At the PBEsol level, Al1 Au1 Mn1 Ru1 in F-43m, cubic shows a density of states within about 0.2 eV of the Fermi energy of 0.546 states/eV per atom, a ⟨v_F⟩ of 4.156 10⁵ m/s, a spin polarization near E_F of -24.86 % and a maximum spin magnetic moment on a single atom of 3.595 μ_B.

According to vdW-DF2, Ge1 Mo1 Si3 V1 in Cm, monoclinic (+1.5% isotropic strain within the (100) plane) has a density of states within about 0.2 eV of the Fermi energy of 0.418 states/eV per atom, a strain energy of 5.794 meV atom⁻¹ and a direction-averaged in-plane stress σ_ip (positive for tension) of 4.228 GPa.

At the PBEsol+D3(BJ) level, Cu4 P1 in I4/m, tetragonal (keeping the Cu4As lattice) shows a density of states within about 0.2 eV of the Fermi energy of 0.318 states/eV per atom.

According to PBEsol, Co1 Sn2 in I4/mcm, tetragonal (-3% [110] uniaxial strain) has a density of states within about 0.2 eV of the Fermi energy of 0.503 states/eV per atom, a strain energy of 10.15 meV atom⁻¹ and a σ (uniaxial, tension positive) of -5.977 GPa.

According to LDA, Sc2IrAg in P4/mmm has a density of states within about 0.2 eV of the Fermi energy of 0.702 states/eV per atom and a ⟨v_F⟩ of 3.571 10⁵ m/s.

According to optB88-vdW, Ru4 V3 Zr1 in P4/mmm, tetragonal has a density of states within about 0.2 eV of the Fermi energy of 1.113 states/eV per atom, a spin polarization near E_F of 32.45 % and a maximum spin magnetic moment on a single atom of 1.210 μ_B.

According to HSE06, Au2 Ni1 Sc3 in P4/mmm, tetragonal (keeping the Sc3NiZn2 lattice) has a density of states within about 0.2 eV of the Fermi energy of 0.529 states/eV per atom.

At the WC level, T′-phase La2CuO4 (-2.25% isotropic strain within the (100) plane) shows a density of states within about 0.2 eV of the Fermi energy of 0.189 states/eV per atom.

According to LDA, ZrTiHfN3 in Imm2 has a density of states within about 0.2 eV of the Fermi energy of 0.384 states/eV per atom.

At the r2SCAN+rVV10+SOC level, Cu2 Ga1 Zr1 in Fm-3m, cubic (-0.75% [111] uniaxial strain) shows a density of states within about 0.2 eV of the Fermi energy of 0.276 states/eV per atom, a ⟨v_F⟩ of 7.980 10⁵ m/s, a strain energy of 0.433 meV atom⁻¹ and a σ (uniaxial, tension positive) of -1.330 GPa.

At the PBEsol level, Ag4 Ru1 in R-3m, rhombohedral shows a density of states within about 0.2 eV of the Fermi energy of 0.689 states/eV per atom, a spin polarization near E_F of 3.08 %, a Hill-averaged shear modulus G_H of 50.18 GPa, an E_VRH of 135.4 GPa, an elastic stiffness constant C11 of 255.4 GPa and an elastic stiffness constant C12 of 125.1 GPa.

At the LDA (VWN) level, Al3 Mn1 Rh2 in P4/mmm, tetragonal (-0.75% isotropic strain within the (001) plane) shows a density of states within about 0.2 eV of the Fermi energy of 0.352 states/eV per atom, a spin polarization near E_F of -9.68 % and a maximum spin magnetic moment on a single atom of 2.231 μ_B.

According to OFR2, Ge1 S1 Sc2 Te3 in R3m, rhombohedral ((0001) biaxial strain, ε_∥ = +1%, ε_⊥ = 0) has a density of states within about 0.2 eV of the Fermi energy of 0.262 states/eV per atom.

According to WC, Ge1 In1 Pt5 in P4/mmm, tetragonal has a density of states within about 0.2 eV of the Fermi energy of 0.465 states/eV per atom.

At the HSEsol level, La2Pt in I4/mcm shows a density of states within about 0.2 eV of the Fermi energy of 0.890 states/eV per atom, a Hill-averaged shear modulus G_H of 15.56 GPa, an E_VRH of 42.97 GPa, an elastic stiffness constant C11 of 99.54 GPa, an elastic stiffness constant C12 of 59.18 GPa and an elastic stiffness constant C13 of 42.94 GPa.

According to HSE06, Lu1 S1 Sb1 in I4/mmm, tetragonal has a density of states within about 0.2 eV of the Fermi energy of 0.042 states/eV per atom.

At the AM05 level, In1 P1 Y2 in R-3m, rhombohedral (remark: doubtful: the average over energy may be far from the value at the Fermi level itself, and can even change the other way) shows a density of states within about 0.2 eV of the Fermi energy of 0.503 states/eV per atom.

At the vdW-DF-C09 level, beta1-Ni3Si shows a density of states within about 0.2 eV of the Fermi energy of 0.554 states/eV per atom and a ⟨v_F⟩ of 1.506 10⁵ m/s.

At the LDA level, In1 La1 Y2 in P4/mmm, tetragonal shows a density of states within about 0.2 eV of the Fermi energy of 0.932 states/eV per atom and a ⟨v_F⟩ of 2.973 10⁵ m/s.

At the PBEsol level, Si2GeSn in P3m1 (-3% biaxial strain in the (10-10) plane, other dimensions held) shows a density of states within about 0.2 eV of the Fermi energy of 0.155 states/eV per atom, a ⟨v_F⟩ of 4.378 10⁵ m/s, an orientationally averaged unscreened plasma frequency of 1.868 eV, a directionally averaged resistivity–mean free path product of 64.31 10⁻¹⁶ Ω m², a strain energy of 23.72 meV atom⁻¹ and a direction-averaged in-plane stress σ_ip (positive for tension) of -5.673 GPa.

At the BLYP level, Cr1 Ir1 Ta2 in P4/mmm, tetragonal shows a density of states within about 0.2 eV of the Fermi energy of 0.740 states/eV per atom and a ⟨v_F⟩ of 3.684 10⁵ m/s.

At the HISS+SOC level, Re3 Si4 in I4/mmm, tetragonal (4 GPa) shows a density of states within about 0.2 eV of the Fermi energy of 0.285 states/eV per atom.

At the PBEsol level, Ag1 As3 O6 in P2/m, monoclinic shows a density of states within about 0.2 eV of the Fermi energy of 0.317 states/eV per atom.

According to r2SCAN, Cu3 Ni2 in R-3m, rhombohedral has a density of states within about 0.2 eV of the Fermi energy of 0.597 states/eV per atom, a spin polarization near E_F of -33.41 % and a maximum spin magnetic moment on a single atom of 0.343 μ_B.